Calculated properties

compound	space group	case	method	remark	result	observed
tetragonal lithium indium aluminum sulfide (Li3InAl2S6)	I-4	-	DFT-PBEsol	-	computed energy band gap 3.04 eV	-
trigonal gold iodide (AuI)	P-3m1	-	r2SCAN+D3(BJ)	without LO-TO splitting	highest Γ-point phonon frequency 125 cm⁻¹	-
cubic Ca6FNPbSn	F-43m	-	DFT-r2SCAN	-	volume 23.6 Å^3/atom	-
tetragonal intermetallic MgLaY	I4mm	+3.38% shear strain between [110] and [001]	DFT (LDA)	-	electronic density of states near the Fermi level (within about 0.4 eV) 1.184 states/eV per atom	-
Na2TiWN4	I-4	-	DFT (LDA)	doubtful: it includes the strain energy of another functional's geometry	ΔHf -1.01 eV/atom	-
Y2ZnNiB2N2	P-4m2	-	PBEsol+DMFT	-	maximum long-time d-shell magnetic moment in the paramagnetic phase 0.061 Bohr magnetons; largest instantaneous d-electron local moment 1.018 Bohr magnetons; mass enhancement m*/m 1.095	-
rhombohedral As2S2Se	R3m	-	M08-SO	-	computed energy band gap 3.14 eV	As2S2Se (amorphous): optical gap = 1.79 eV (298 K, glass; edge at 15% transmission, 0.178 cm thick (absorption about 8 cm-1), optical transmission)
LiBa2SbO	P4/mmm	-	DFT-r2SCAN	-	ΔHf -1.74 eV/atom	-